First-principles data

ScNbO<sub>4</sub> in I4<sub>1</sub>/a, No. 88, no spin by r2SCAN -> ρ<sub>calc</sub> 5.11 g/cm³, cohesive energy (E<sub>coh</sub>) 6.97 eV per atom